First-principles data

Formula  Space group  Method  Result
monoclinic Sc4SiTe3  P2/c  r²SCAN+rVV10, harmonic  RMS displacement of Te along one axis at 298 K (r2SCAN+rVV10) 0.0876 Å
Al2CO  R-3m  r2SCAN  G 137 GPa; Young's modulus (Y) 335 GPa